DFT results

Mg12Zn2In5 (C2/m)
functional: r²SCAN
unscreened plasma frequency: 4.61 eV
root-mean-square Fermi velocity: 7.06 ×10⁵ m/s
ρλ: 17.7 ×10⁻¹⁶ Ω m²
smallest principal plasma frequency: 3.93 eV
maximum plasma frequency: 5.41 eV
best-axis ρλ: 13.5 ×10⁻¹⁶ Ω m²